Calculated properties

interstitial C at an asymmetric Σ75 (3 -4 0)/(2 -11 10) GB in fcc Rh, 52.2°, site ranked 73 of 141 from the most stable by a learned potential, 0.92 solute atoms per nm² by RPBE (remark: not checked against measurements) => segregation energy E_seg, referenced to the lowest-energy site in bulk Rh (negative means segregation is favorable) 0.05 eV